DFT results

diffusive transport of oxygen along the Σ5[001](310) symmetric tilt GB in tantalum (bcc) by r2SCAN (remark: this method missed its lab check) => E_seg relative to the most stable bulk Ta site (negative = bound) -0.44 eV